Simulation summary

When a C atom (bonded to H, 2 C and Ru; one of 8 alike) of intact adsorbed Ru(EtCp)2 on clean α-Al₂O₃(0001) (at a coverage of 0.73/nm²) is calculated with HSE06 ΔSCF on r²SCAN+rVV10 geometries (remark: not checked against measurements), the core-level C 1s binding-energy shift (relative to C bonded to H, 2 C and Ru in gaseous Ru(EtCp)2, a mean over 8 such atoms) is 0.33 eV.